First-principles data

| crystal | symmetry | case | method | result |
|---|---|---|---|---|
| La₃Ni₄ | No. 63 | (021) facet, no spin | r²SCAN | work function 2.65 eV |
| PtGaAlO₅ | No. 2 | - | r²SCAN | formation energy from the elements -1.90 eV/atom |